DFT results

At the DFT (PBEsol) level, tetragonal K2TeO2F4 (I4/m) (cell parameters taken from Rb2TeO2F4) shows a mean electron mass of 0.93 m_e.

According to DFT (PBEsol), tetragonal CaSeO4 (I4_1/a) has a hole mass (harmonic mean over directions) of 5.857 m_e.

According to MACE-MPA-0 (machine-learned potential), orthorhombic Ca3SiO (Imma) (under biaxial strain of -4.5% in the (010) plane) has an energy relative to the unstrained cell of 36.44 meV/atom and a mean in-plane stress, positive in tension of -6.514 GPa.

According to DFT (PBEsol), monoclinic Sn2BiScSe2S3 (Cm) (under biaxial strain of +1.2% in the (001) plane) has a hole mass (harmonic mean over directions) of 0.255 m_e, an energy relative to the unstrained cell of 2.365 meV/atom and a mean in-plane stress, positive in tension of 1.266 GPa.

According to DFT (r2SCAN), rhombohedral CdO (R3m) has an onset of strong absorption (10 per μm) of 1.763 eV, a reflectance at 589 nm of 13.54 %, a refractive index at 589 nm of 1.976, an extinction coefficient at 589 nm of 0.534, a refractive index at 193 nm of 1.683 and an extinction coefficient at 193 nm of 0.590. When CdO (NaCl type, Fm-3m) is measured, the refractive index is 2.49 (average over various wavelengths).

At the DFT (PBEsol) level, TaAg2 (Immm) shows an energy of formation of 0.31 eV/atom.

At the r²SCAN+D3(BJ) level, monoclinic C34H24Te2 (C2/c) (remark: doubtful: two programs disagree under rVV10) shows a lattice constant a of 29.13 Å and a lattice constant c of 17.68 Å.

At the hybrid DFT (HSE06) level, Ru2FeAl (Fm-3m) (+0.8% biaxial strain in the (110) plane) (remark: not the ground state) shows a net moment of 0.80 μB/atom.

At the DFT (PBEsol) level, triclinic Os2Sb2TeS (P-1) (-1.2% uniaxial strain parallel to [010]) shows a mean electron mass of 0.49 m_e.

At the DFT (PBEsol) level, orthorhombic Co3Cu3Sn2 (Pmmm) shows a longest distance from Sn to its first shell of neighbours of 2.667 Å.

According to SCAN, monoclinic Zr4PdPt3Ge4 (Pm) (remark: doubtful: it includes the strain energy of another functional's geometry) has an energy of formation of -1.18 eV/atom.

At the DFT (r2SCAN) level, cubic Li2BeSn (F-43m) shows a Poisson's ratio (Hill average) of 0.148, a longitudinal speed of sound in a polycrystal of 5.402 km/s, a transverse speed of sound in a polycrystal of 3.471 km/s and an elastic Debye temperature of 461.0 K.

According to hybrid DFT (HSE06), rhombohedral Cd3Be2Se4Te (R3m) has a lattice constant a of 4.099 Å, a lattice constant c of 51.91 Å, a density of 5.268 g/cm³, a mean distance to the nearest neighbour of 2.470 Å, a shortest distance from Be to its first shell of neighbours of 2.205 Å and a longest distance from Be to its first shell of neighbours of 2.450 Å.

At the N12-SX level, trigonal InSbS3 (P3m1) (cell parameters taken from InSbSe3) shows a calculated smallest direct gap of 1.714 eV.

According to DFT (r2SCAN), gamma-MgH2 (under uniaxial strain of +1.6% in the [010] direction, other dimensions fixed) has a hole mass (harmonic mean over directions) of 1.195 m_e, an energy relative to the unstrained cell of 0.576 meV/atom and a uniaxial stress, positive in tension of 1.451 GPa.

According to MACE-MPA-0 (machine-learned potential), tetragonal ZrAlNi6 (P4/mmm) has a volume of 12.4 Å³/atom.

At the PET-OMat-S (machine-learned potential) level, monoclinic Zn2SSe (Cm) (Cm site ordering, fraction of unlike pairs = 44%) shows a volume of 21.9 Å³/atom.

At the r²SCAN+rVV10 level, orthorhombic FeMn2PtNi4 (Pmmm) (remark: not the ground state) shows a calculated band gap of 0.00 eV.

According to r²SCAN0, SrTiIrGa (F-43m) has a calculated band gap of 1.77 eV.

According to hybrid DFT (HSE06), monoclinic Hg3Zn3Se4Te2 (Cm) (under biaxial strain of -0.8% in the (100) plane) has a longest distance from Te to its first shell of neighbours of 2.783 Å and a strain normal to the (100) plane of 0.800 %.

At the DFT (LDA) level, tetragonal RuIn3 (P4_2/mnm) shows a calculated smallest direct gap of 0.557 eV.

According to OFR2, monoclinic Y4AuAsSe2 (P2/m) (+1.6% uniaxial strain parallel to [010]) has a density of states within about 0.2 eV of the Fermi level of 0.585 states/eV per atom.

At the DFT (PBEsol) level, cubic ScIrCoSn (F-43m) shows an energy of formation of -0.57 eV/atom.

At the DFT (r2SCAN) level, monoclinic LaY2Lu3O9 (Cm) (remark: doubtful) shows a hole mass (harmonic mean over directions) of 2.278 m_e.

At the DFT (r2SCAN) level, TlLi2BiCl6 (R-3) (at 2 GPa) shows a volume of 26.5 Å³/atom.

According to mBEEF, ZrSe3 (Cmcm) (remark: doubtful: it includes the strain energy of another functional's geometry) has an energy of formation of -1.11 eV/atom.

At the DFT (PBEsol) level, tetragonal VAu (P4/mmm) (+1.5% uniaxial strain parallel to [001]) shows a density of states within about 0.2 eV of the Fermi level of 1.191 states/eV per atom, a mean Fermi velocity of 3.528 10⁵ m/s, an energy relative to the unstrained cell of 1.122 meV/atom and a uniaxial stress, positive in tension of 2.108 GPa.

At the DFT (PBEsol) level, tetragonal BaLaS2F (P4/nmm) shows an energy of formation of -2.63 eV/atom.

According to DFT (PBEsol), orthorhombic Mo3RuIrPt (Amm2) (-2.4% uniaxial strain parallel to [001]) has a density of states within about 0.4 eV of the Fermi level of 0.782 states/eV per atom and a uniaxial stress, positive in tension of -8.404 GPa.

According to DFT (r2SCAN), monoclinic NbVO5 (Cc) has a hole mass (harmonic mean over directions) of 2.603 m_e.

According to hybrid DFT (HSE06), rhombohedral MgTiO3 (R-3c) has an onset of strong absorption (10 per μm) of 4.411 eV, a reflectance at 589 nm of 13.70 %, a refractive index at 589 nm of 2.175, an extinction coefficient at 589 nm of 0.000, a refractive index at 193 nm of 2.120 and an extinction coefficient at 193 nm of 1.501. In the lab, MgTiO3 (geikielite (hexagonal), R-3) shows a refractive index of 2.19 (mean index).

According to DFT (r2SCAN), Ir3AgCu4 (Cm) (+1% biaxial strain in the (001) plane) has a longest distance from Cu to its first shell of neighbours of 2.838 Å and a strain normal to the (001) plane of -1.153 %.